First-principles data

Calculations on an N vacancy in the interfacial region of pseudomorphic Al$_{0.5}$Ga$_{0.5}$N on GaN(0001) (1.6 Å deep in GaN from interface 1, the Ga-polar (0001) face of GaN in contact with Al$_{0.5}$Ga$_{0.5}$N, 4-fold Ga coordinated) with HSE06 hybrid DFT (remark: one site in one model; this method missed its lab check) yield a vertical charge transition level above the GaN VBM (charge +1 → 0) of 3.78 eV, a Franck-Condon relaxation energy in charge state 0 after the vertical transition from +1 of 0.67 eV, a vertical charge transition level above the GaN VBM (charge 0 → +1) of 2.27 eV, a Franck-Condon relaxation energy in charge state +1 after the vertical transition from 0 of 0.84 eV and a configuration-coordinate difference ΔQ between the +1 and 0 charge states of 3.3 amu^½ Å. Calculations on V_Ga near the SiO$_{2}$/(1-100)-oriented GaN interface (d = 6.2 Å from interface 2 into GaN, NN: 4 N) with HSE06 hybrid DFT (remark: one site in one model; the defect moves or rebonds away from this site; this method missed its lab check; includes rebonding) yield a vertical charge transition level above the GaN VBM (charge +3 → +2) of 1.94 eV, a Franck-Condon relaxation energy in charge state +2 after the vertical transition from +3 of 1.32 eV, a vertical charge transition level above the GaN VBM (charge +2 → +3) of -0.36 eV, a Franck-Condon relaxation energy in charge state +3 after the vertical transition from +2 of 0.97 eV and a configuration-coordinate difference ΔQ between the +3 and +2 charge states of 13.0 amu^½ Å. With HSE06 hybrid DFT, we obtain for an N vacancy near the interface of Al2SiO5 on GaN(0001) (0.8 Å into the GaN from interface 2, the N face, (000-1), of GaN against Al2SiO5, at a site bonded to 3 Ga + 1 Si) (remark: one site in one model; a metastable level; includes a wider rearrangement of the stack; this method missed its lab check) a vertical charge transition level above the GaN VBM (charge +2 → +1) of 1.82 eV, a Franck-Condon relaxation energy in charge state +1 after the vertical transition from +2 of 1.12 eV, a vertical charge transition level above the GaN VBM (charge +1 → +2) of -0.21 eV, a Franck-Condon relaxation energy in charge state +2 after the vertical transition from +1 of 0.91 eV and a configuration-coordinate difference ΔQ between the +2 and +1 charge states of 3.8 amu^½ Å.